DFT results

InAlO3, slab model of the (100) surface, ~10 Å thick, indexed on the ordered crystal's axes by DFT (PBEsol) → conduction band minimum below the vacuum level 4.99 eV